Q: What does r2SCAN+rVV10 give for RbLi2Br3 (space group Cmc2_1, no. 36)?
A: The formation energy per atom is -1.79 eV atom⁻¹.

Task: estimate the DFT-r2SCAN result for ScBe2C2 (space group P-3m1).
Answer: formation energy per atom -0.33 eV atom⁻¹

Task: estimate the DFT-PBEsol result for RbTl3Te4 (space group C2/m, no. 12).
Answer: formation energy per atom -0.35 eV atom⁻¹

Task: estimate the r2SCAN+rVV10 result for InTaS3I (space group Cmc2_1, no. 36).
Answer: formation energy per atom -0.91 eV atom⁻¹